formula	symmetry	theory	max. long-lived d moment (PM state) [μB]	largest unscreened (instantaneous) d-shell local moment [μB]
hexagonal BaNiO3	P6_3mc	PBEsol+DMFT	0.040	1.181